First-principles data

We ran HISS on InGeS<sub>3</sub> in C2/m and found that its calculated bandgap energy is 1.80 eV.